Computed values

formula  system  theory  remark  log10 of the reverse rate constant in s⁻¹ at 300 °C, per site at unit coverages
the reaction MoF6* → MoF5* + F* on Si-terminated tetragonal MoSi2(112) precovered with 9.7 F per nm²  1.24 nm² cell  harmonic transition-state theory on RPBE//rev-vdW-DF2  the surface itself rearranges; the layer rearranges into a higher form than its reference, and a lower one may exist; an adsorbed state may be short-lived; it may split as it lands; the barrier may be too high, as the path starts above the reactants' lowest state; may include a further rebuilding of the surface  13.1
formation of Ru(acac)* and acac* from Ru(acac)2* on Ru(10-11)  acac: acetylacetonate  harmonic transition-state theory on r²SCAN+rVV10//rev-vdW-DF2  the same calculation in rev-vdW-DF2 missed its lab check on barriers; close to its periodic image, so may depend on the cell's size; no saddle, and the path may rise further  -2.9
H2O* + I* → HI* + OH* on Al-terminated Al3Ta(110)  -  harmonic transition-state theory on r²SCAN+rVV10//rev-vdW-DF2  the same calculation in rev-vdW-DF2 missed its lab check on barriers  11.6
B–H bond scission in adsorbed BH to give adatoms on chlorine-precovered Mo(110) (8.9 Cl atoms/nm²)  in-plane cell area 1.12 nm²  harmonic transition-state theory on optB88-vdW//rev-vdW-DF2  the same calculation in rev-vdW-DF2 missed its lab check on clean surfaces' barriers; the surface itself rearranges; the layer rearranges into a higher form than its reference, and a lower one may exist; an adsorbed atom has sunk below the surface; the barrier may be too high, as the path starts above the reactants' lowest state  5.9
CH3CH(CH3)O + NH3 → CH3CH(CH3)OH + NH2 reaction with all species adsorbed on N/Ti-terminated TiN(100)  -  harmonic transition-state theory on RPBE//rev-vdW-DF2  the saddle has no imaginary mode on a rigid slab; a lower minimum than the products' lies just after the saddle  13.0
Ti(CH3)Cl3(ads) + AlH3(ads) → Ti(CH3)Cl2(ads) + AlH3Cl(ads) on Al-terminated γ-TiAl(110)  -  harmonic transition-state theory on r²SCAN+rVV10//rev-vdW-DF2  the same calculation in rev-vdW-DF2 missed its lab check on barriers; a bond is so stretched that an adsorbate may be little more than its pieces; the energy of spin polarization is rev-vdW-DF2's; the slab's lower magnetic state isn't used  0.4
the reaction TiCpCl3* + H* → TiCl3* + CpH* on Al-terminated Al3Ti(110)  -  harmonic transition-state theory on optB88-vdW//rev-vdW-DF2  the same calculation in rev-vdW-DF2 missed its lab check on barriers; the path may rise further; only an estimate, as no saddle converged  11.9
Ta–H bond scission of TaH* to Ta* + H* over the Si termination of TaSi2(10-12)  -  harmonic transition-state theory on optB88-vdW//rev-vdW-DF2  the same calculation in rev-vdW-DF2 missed its lab check on barriers  11.1